compound & symmetry & system & method & remark & result \\
\hline
NiCu3 & R-3m & (11-20) surface plane, 3.7 Å thick film & PBEsol & - & surface energy per unit area 2.15 J/m² \\
CaIr2Sn2 & P4/nmm & neutral Ir_Sn center (4-fold site), pure-element reservoirs, 30-atom supercell & r2SCAN+SOC & doubtful: it includes the strain energy of another functional's geometry & defect formation enthalpy ΔH_f 1.21 eV \\
Mo2RuTe4 & P-1 & (100) surface plane, 13.8 Å thick film & HSE06 & - & E_vac − E_CBM 4.23 eV \\
Sc3NO3 & P21/m & Cl substituting for O (site 3 of 3), 1 in 12 & HSE06 & - & calculated max. energy gap near E_F 2.068 eV; calculated HOMO-LUMO gap 0.000 eV \\
Ga3NAsSb & Imm2 & - & SevenNet-0 (machine-learned potential) & - & average volume per atom 20.9 Å3/atom \\
Ti2RuFe2IrZnGa & I212121 & - & PBEsol & - & average volume per atom 13.0 Å3/atom \\
rock-salt ThN & Fm-3m & (001) surface, 12.8 Å film & PBEsol & - & DOS near E_F (about ±0.2 eV) 0.427 states/eV per atom \\
MgHf2O5 & Cmcm & (001) surface, 10.4 Å film & LAK & doubtful: it includes the strain energy of another functional's geometry & surface energy per unit area 1.88 J/m² \\
La3RhAu & - & (110) film, about 12 Å thick (on the ordered crystal's own axes), with Y for the outermost La & HSE06 & - & calculated VBM–CBM gap 0.00 eV \\
CrIrGa2 & Fm-3m & Rh_Ir center, 1/8 substitution & PET-OMat-S (machine-learned potential) & - & ΔE_sub -0.30 eV \\
L12 VCo3 & - & - & mBEEF & - & DOS near E_F (about ±0.4 eV) 0.676 states/eV per atom \\
Na3NbSe4 & I-43m & (001) surface plane, 14.7 Å thick film & HSE06 & - & calculated E_g (direct) 2.185 eV \\
Sn3GeSi2 & Cm & (010) surface plane, 4.2 Å thick hydrogen-passivated film & LDA & - & E_vac − E_CBM 3.10 eV \\
In6Sn & R-3 & (11-20) surface plane, 14.0 Å thick film & r²SCAN & doubtful & DOS near E_F (about ±0.2 eV) 0.360 states/eV per atom \\
hcp calcium metal & - & (0001) surface plane, 9.6 Å thick film & PBEsol & - & surface energy per unit area 0.52 J/m² \\
Sc2Pt4AlGe & Amm2 & (010) surface plane, 3.5 Å thick film & r²SCAN & - & surface energy per unit area 1.55 J/m² \\